DFT results

Compound  Space group  Functional  Volume per atom [Å³/atom]
NaLaTa₂O₆  Fm3̄m  DFT-PBEsol  13